Relaxed structures from a DFT study of an As vacancy near the interface of Al2O3 on cation-terminated In0.5Ga0.5As(001)

They can include metastable forms and reference structures, such as a clean host or a free molecule. Learned potentials proposed many of the starting structures, and made any amorphous part.

A periodic cell (Al116As95Ga56H4In56O196, charge -2, net moment 1 μB), relaxed in HSE06:
523
Lattice="11.849 11.7451 0 -11.849 11.7451 0 0.4268 0.5867 31.418" pbc="T T T"
In -5.34 5.658 0.037
In -5.346 17.396 0.041
Ga -2.768 3.144 0.085
O -3.996 10.589 0.131
O 7.869 10.589 0.13
In -11.346 11.858 0.095
In 0.501 11.859 0.099
Ga -2.776 14.886 0.09
Ga 2.666 15.095 0.245
Ga 2.675 3.328 0.254
In -0.439 6.628 0.281
In -0.439 18.369 0.29
In -5.718 11.81 0.47
In 6.145 11.806 0.47
Ga -2.891 9.281 0.849
Ga -8.922 9.183 0.86
Ga 2.93 9.18 0.859
Ga 8.968 9.277 0.853
As 4.391 4.76 1.538
As 4.39 16.518 1.533
As -1.595 4.726 1.66
As -4.214 13.566 1.671
As 7.654 13.562 1.666
As -1.605 16.468 1.671
As 1.692 1.688 1.844
As -4.323 7.477 1.767
As 1.546 7.487 1.829
As 1.69 13.453 1.828
As -4.314 19.215 1.767
As 1.543 19.243 1.847
As -1.308 10.789 1.88
As 10.553 10.782 1.885
As 4.44 10.643 2.024
As -7.425 10.653 2.034
In 0.055 3.245 3.133
In -5.926 15.032 3.112
In 0.04 14.98 3.139
In 5.939 15.038 3.085
Ga 3.101 6.103 3.215
Ga -2.83 12.125 3.241
Ga 9.04 12.122 3.245
Ga 3.106 17.857 3.218
Ga -2.953 6.096 3.265
In -5.847 8.985 3.303
In 6.016 8.974 3.303
In 0.084 9.135 3.319
Ga -2.968 17.83 3.285
In 0.096 20.9 3.35
Ga -8.84 12.126 3.44
Ga 3.02 12.135 3.394
As 7.652 10.549 4.639
As -4.22 10.563 4.643
As 1.695 16.387 4.645
As -1.521 1.862 4.727
As -4.319 4.645 4.702
As 1.687 4.654 4.652
As -1.549 7.605 4.683
As 4.346 7.617 4.741
As -1.546 13.604 4.733
As 4.486 13.57 4.723
As -4.356 16.402 4.74
As -1.53 19.335 4.689
As -7.506 7.623 4.758
As -10.172 10.599 4.85
As 1.685 10.599 4.764
As -7.4 13.591 4.767
In 0.104 6.167 6.133
In 6.062 12.017 6.145
In 0.109 17.881 6.134
In 0.058 0.398 6.249
Ga -2.901 3.254 6.211
Ga 3.033 3.277 6.243
In 5.915 6.14 6.249
In -5.853 6.159 6.187
Ga -2.893 9.101 6.162
Ga 3.035 9.145 6.201
Ga 8.977 9.084 6.157
In -5.816 12.021 6.155
In 0.039 12.067 6.178
Ga -2.945 14.986 6.221
Ga 3.055 14.974 6.182
Ga -8.815 9.116 6.27
As -1.512 4.728 7.626
As -4.256 7.643 7.636
As 7.596 7.627 7.623
As 1.636 7.713 7.58
As -1.543 10.575 7.633
As 4.453 10.579 7.633
As 10.331 10.566 7.629
As 1.685 13.497 7.636
As -1.509 16.441 7.629
As -7.431 10.607 7.675
As -4.298 13.508 7.688
As 7.62 13.481 7.658
As 4.413 16.429 7.655
As 1.662 19.348 7.662
As 1.641 1.874 7.759
As 4.267 4.774 7.771
Ga -2.812 6.229 9.122
In -0.022 9.034 9.124
In -5.846 9.106 9.12
In 6.029 9.1 9.118
Ga -2.91 12.014 9.118
Ga 3.044 12.007 9.107
Ga 8.997 12.023 9.136
Ga -8.808 12.089 9.148
In -5.94 14.988 9.137
In 0.072 14.95 9.107
In 6.029 14.967 9.123
Ga -2.879 17.903 9.095
Ga 3.051 17.887 9.117
In 0.06 20.838 9.11
Ga 2.776 6.265 9.238
In 0.063 3.402 9.293
As -4.187 4.687 10.547
As 4.456 7.604 10.546
As 1.667 10.506 10.525
As -4.22 10.514 10.599
As 7.63 10.545 10.589
As -10.189 10.559 10.563
As -1.497 13.458 10.579
As 4.418 13.488 10.563
As 10.352 13.481 10.611
As -4.244 16.431 10.554
As 1.664 16.435 10.57
As -1.508 19.344 10.585
As 4.435 19.325 10.579
As -1.3 7.378 10.679
As -7.54 13.583 10.662
In 1.142 5.428 11.293
Ga -2.785 8.923 11.951
Ga 3.025 8.996 11.982
In 0.108 11.961 12.041
In -5.833 12.067 11.998
In 6.055 12.053 12.03
Ga -2.864 14.964 12.008
Ga 3.04 14.961 12.007
Ga 3.013 20.787 11.978
Ga -2.784 3.283 12.083
Ga 2.791 3.345 12.099
In -5.767 6.128 12.05
In 6.021 6.137 12.067
Ga 8.958 9.037 12.055
In 11.944 12.013 12.096
In 0.093 17.891 12.08
As -1.249 4.772 13.322
As 1.663 7.381 13.299
As -1.504 10.428 13.45
As -7.425 10.487 13.365
As 4.401 10.504 13.351
As 4.46 4.61 13.51
As 10.317 10.488 13.509
As -4.201 13.513 13.482
As 1.659 13.531 13.476
As 7.644 13.558 13.485
As -1.485 16.386 13.537
As 4.435 16.397 13.477
As 1.659 1.736 13.588
As -4.144 7.545 13.552
As -4.204 19.309 13.581
As 1.674 19.377 13.554
In -5.813 9.093 14.85
Ga -8.751 11.953 14.803
Ga 3.07 11.979 14.763
Ga -2.704 5.975 14.945
Ga 3.091 6.113 14.886
In 0.013 8.813 14.865
In 5.982 9.13 14.879
Ga -2.827 11.972 14.858
Ga 8.987 12.04 14.904
Ga 3.075 17.85 14.934
In 0.024 3.245 15.02
In -5.827 14.916 15.005
In 5.983 14.924 14.99
In 0.09 14.947 15.065
Ga -2.823 17.799 15.07
In -0.03 20.741 15.051
As 1.57 10.606 16.14
As -4.372 10.724 16.291
As 7.449 10.748 16.307
As -7.305 13.204 16.343
As 4.51 13.208 16.327
As 1.612 22.404 16.257
As 1.79 4.662 16.43
As 4.505 7.559 16.371
As 4.54 19.285 16.369
As -1.465 13.312 16.456
As 10.375 13.351 16.485
As -4.177 16.269 16.547
As 7.698 16.258 16.472
As 1.766 16.428 16.476
As -1.418 7.392 16.615
As -1.449 19.182 16.671
Ga 2.897 9.037 17.401
Ga 2.927 20.751 17.419
Ga -3.048 9.066 17.458
Ga 8.76 9.097 17.492
Ga -8.762 14.645 17.619
Ga 3.077 14.638 17.627
In -5.375 6.402 17.761
In -5.433 18.179 17.781
In 0.415 0.508 17.994
In 0.437 12.202 17.959
Ga -2.946 14.535 17.994
Ga 8.867 14.553 17.993
In 0.536 6.144 18.222
O 1.556 7.962 18.17
O 1.557 19.706 18.178
In -5.735 12.118 18.26
In 6.093 12.129 18.264
In 0.489 17.917 18.277
O -4.422 8.12 18.37
O 7.389 8.142 18.39
O 1.642 2.112 18.591
O 1.629 13.838 18.579
O -3.982 13.221 18.926
O 7.847 13.224 18.929
O 4.344 15.066 18.947
H -2.235 3.691 19.036
O -7.502 15.065 18.953
H -2.153 15.391 19.026
O -8.98 9.98 19.099
O 2.822 10.011 19.081
O -3.056 10.124 19.092
O 8.772 10.139 19.123
O 3.404 6.009 19.521
O 3.401 17.757 19.515
Al 1.379 8.944 19.594
O -7.465 12.427 19.613
O 4.369 12.435 19.605
Al 1.392 20.713 19.591
O 0.746 4.626 19.748
Al -4.584 9.267 19.722
Al 7.236 9.282 19.748
O -6.073 10.231 19.66
O 5.743 10.232 19.675
Al 4.607 4.825 19.791
O 0.745 16.356 19.751
Al 4.606 16.574 19.779
O -5.756 17.566 19.785
O 6.098 17.561 19.769
O -0.302 9.344 19.854
O -0.188 11.77 19.895
O 11.668 11.762 19.925
O -0.299 21.081 19.852
Al 1.188 2.962 20.065
Al -1.629 10.623 20.102
Al 10.221 10.624 20.119
Al -7.759 10.769 20.14
Al 4.058 10.775 20.132
Al 1.181 14.689 20.059
O -0.006 6.979 20.48
O -0.034 18.695 20.47
Al -7.437 13.983 20.57
Al 4.406 13.987 20.571
Al -3.798 13.218 20.741
Al 8.045 13.216 20.742
O -0.338 2.495 20.826
O -0.34 14.235 20.838
O -5.535 13.951 20.898
O 6.308 13.95 20.902
Al 3.136 6.805 20.997
O 2.322 8.321 20.955
Al 3.133 18.549 20.992
O 2.298 20.054 20.96
O 2.633 2.932 21.092
O -2.238 12.224 21.1
O 9.607 12.228 21.109
O 2.629 14.672 21.084
Al 0.496 5.521 21.226
O -4.612 8.193 21.174
O 7.231 8.2 21.191
Al 0.495 17.249 21.231
Al -5.613 6.7 21.333
Al 6.234 6.703 21.348
Al -0.8 8.342 21.34
Al -0.798 20.078 21.338
O -2.223 9.533 21.399
O -7.055 15.763 21.38
O 4.787 15.767 21.372
O -2.214 21.272 21.408
O -3.237 14.835 21.496
O 8.608 14.835 21.497
Al -0.38 12.558 21.579
Al 11.465 12.571 21.599
O -8.615 10.62 21.8
O 3.221 10.63 21.795
Al -1.512 3.279 21.938
O -4.458 11.938 21.925
O 7.386 11.936 21.927
Al -1.512 15.018 21.949
Al -5.1 15.43 21.901
Al 6.75 15.429 21.901
O 2.158 5.658 21.989
O 4.592 6.926 21.985
O 2.157 17.4 21.985
O 4.593 18.671 21.974
O -0.85 4.908 22.217
O -7.501 12.948 22.176
O 4.343 12.951 22.176
O -0.849 16.648 22.225
O -4.872 17.18 22.347
O 6.973 17.18 22.342
Al 3.107 4.082 22.433
O -10.567 12.666 22.383
O 1.277 12.669 22.38
Al 3.106 15.824 22.427
O -1.918 7.39 22.468
Al -3.32 8.548 22.478
O 0.381 9.045 22.529
Al 2.196 9.255 22.465
O -1.917 19.129 22.472
Al -3.316 20.291 22.486
O 0.378 20.783 22.531
Al 2.195 20.996 22.466
Al -5.819 12.841 22.604
Al 6.025 12.842 22.605
Al -2.819 11.488 22.788
Al 9.025 11.491 22.795
Al -8.937 12.116 22.809
Al 2.906 12.12 22.811
O -0.935 11.435 22.992
O 10.91 11.434 23.004
O -0.806 2.34 23.267
O -0.808 14.099 23.287
O -5.273 14.44 23.351
O 6.571 14.442 23.352
Al -1.525 6.024 23.474
Al -1.522 17.765 23.48
O 1.644 3.744 23.61
O 2.92 8.105 23.629
O -3.26 9.958 23.649
O 1.645 15.489 23.606
O 2.922 19.845 23.627
O 4.19 4.764 23.693
O 8.587 9.958 23.653
O 4.191 16.507 23.688
Al 1.062 2.062 23.779
Al 3.837 6.565 23.789
O -4.217 7.689 23.824
Al -0.002 10.226 23.805
Al 1.051 13.809 23.778
Al 3.842 18.308 23.785
O -4.216 19.43 23.831
Al -0.006 21.965 23.807
Al -4.518 5.983 24.023
O -2.951 12.889 23.953
O 8.892 12.895 23.953
Al -4.508 17.723 24.027
O 1.826 10.33 24.064
O 1.824 22.069 24.063
O -2.855 5.179 24.237
O -2.851 16.918 24.243
O -0.067 6.357 24.441
O -5.629 12.209 24.377
O 6.216 12.211 24.378
O -9.019 13.03 24.355
O 2.827 13.031 24.356
O -0.064 18.1 24.445
Al -4.456 13.513 24.579
Al 7.386 13.517 24.582
Al 1.216 5.105 24.722
O 5.288 6.814 24.75
Al 1.219 16.848 24.722
O 5.295 18.56 24.74
Al -1.508 13.445 24.923
Al 10.342 13.442 24.915
Al -3.644 8.947 25.081
Al 8.204 8.945 25.087
Al 2.429 8.977 25.088
Al 2.431 20.717 25.087
O 0.272 1.462 25.233
O 2.656 5.942 25.246
O -0.793 9.569 25.231
O 0.271 13.202 25.237
Al -6.784 16.449 25.245
Al 5.064 16.44 25.241
O 6.83 16.549 25.237
O -5.018 16.551 25.242
O 2.66 17.684 25.244
O -0.792 21.31 25.235
O -5.467 9.559 25.393
O 6.381 9.558 25.396
O -2.348 7.579 25.55
O -2.347 19.321 25.554
Al -3.286 4.155 25.721
Al -0.422 7.775 25.698
Al -3.287 15.897 25.728
Al -0.421 19.517 25.702
O -1.583 3.373 25.806
O -1.584 15.118 25.817
Al -6.427 8.17 25.887
Al 5.42 8.171 25.894
Al -5.729 11.244 25.864
Al 6.118 11.244 25.865
Al -8.123 13.237 25.877
Al 3.724 13.234 25.878
O -3.976 14.268 26.034
O 7.872 14.272 26.037
O -7.209 14.813 25.966
O 4.641 14.808 25.965
O 1.271 8.32 26.207
O 3.751 8.771 26.214
O 1.273 20.062 26.207
O 3.753 20.511 26.211
O 1.057 4.319 26.31
O -2.069 12.263 26.303
O 9.782 12.262 26.297
O 1.06 16.061 26.31
O -7.23 11.845 26.54
O 4.618 11.844 26.543
O -3.228 9.717 26.673
O 8.622 9.715 26.677
Al -1.533 10.52 26.688
Al 10.317 10.519 26.69
Al 0.773 1.062 26.836
Al 0.774 12.806 26.838
O 4.544 5.39 26.912
O 4.548 17.134 26.907
Al 2.637 5.124 27.013
Al 2.64 16.868 27.012
Al -0.397 3.677 27.102
O -0.691 6.585 27.056
Al -2.454 6.675 27.056
O -5.264 7.493 27.086
O 6.585 7.494 27.091
O 0.281 11.189 27.062
O -9.425 13.251 27.117
O 2.425 13.25 27.12
Al -0.394 15.42 27.105
O -0.689 18.33 27.061
Al -2.453 18.418 27.06
O 0.28 22.935 27.062
O -4.864 12.067 27.224
O 6.986 12.069 27.221
O -3.125 5.076 27.254
O -3.128 16.822 27.259
Al -3.364 13.063 27.388
Al 8.488 13.062 27.384
Al 2.627 8.111 27.593
Al 2.628 19.854 27.593
Al -6.986 15.44 27.733
Al 4.867 15.438 27.732
O -0.265 2.077 27.877
O -0.265 13.82 27.881
O 1.94 6.472 27.979
Al -4.199 8.869 28.02
Al 7.652 8.866 28.024
O 1.941 18.214 27.978
Al 5.605 6.362 28.138
Al 5.608 18.107 28.133
O 3.114 3.831 28.205
O -1.002 9.474 28.204
O 3.119 15.577 28.203
O -0.999 21.217 28.206
O 4.182 7.587 28.414
O -5.77 9.724 28.44
O 6.083 9.726 28.442
Al -6.408 12.147 28.355
Al 5.444 12.147 28.357
O 4.183 19.329 28.413
Al 0.281 6.224 28.451
O -2.97 7.495 28.462
O -6.922 13.87 28.469
O 4.93 13.871 28.472
O -3.139 14.457 28.521
O 8.725 14.456 28.52
O -5.595 16.4 28.487
O 6.259 16.398 28.482
Al 0.284 17.968 28.456
O -2.968 19.238 28.466
Al 0.401 10.416 28.607
Al 0.402 22.163 28.608
O -0.073 4.511 28.691
O 1.995 9.543 28.683
Al -3.859 16.009 28.729
Al 7.996 16.008 28.725
O -0.075 16.255 28.691
O 1.996 21.287 28.681
Al -8.75 13.722 28.754
Al 3.1 13.724 28.756
O -2.581 12.115 28.866
O 9.27 12.111 28.858
O -8.112 11.923 29.136
O 3.739 11.926 29.139
Al -1.189 13.114 29.258
Al 10.657 13.118 29.254
Al -6.633 8.586 29.429
Al 5.216 8.588 29.429
Al -1.843 8.503 29.451
O 8.47 9.547 29.488
O -3.382 9.551 29.485
Al -1.839 20.245 29.453
O -0.386 7.213 29.679
O -0.035 11.756 29.733
O -0.383 18.954 29.686
O -0.038 23.502 29.732
O -5.656 7.134 29.757
O 6.19 7.135 29.762
Al -8.794 10.495 29.758
Al 3.054 10.498 29.76
Al -3.765 11.197 29.787
Al 8.091 11.195 29.786
O -5.324 12.056 29.841
O 6.533 12.055 29.84
O 1.733 2.138 29.913
O 1.733 13.89 29.914
Al 0.656 3.545 30.027
Al 0.65 15.292 30.029
O -3.539 4.778 30.445
O -3.542 16.523 30.449
O -0.948 2.685 30.556
O -7.646 9.401 30.585
O 4.202 9.403 30.583
O -0.952 14.43 30.557
H -7.713 15.004 30.695
H 4.132 15.035 30.686
O 1.503 4.652 31.074
O 1.491 16.415 31.066
O -1.414 8.809 31.179
O -9.68 10.794 31.242
O 2.172 10.799 31.246
O -1.407 20.554 31.181
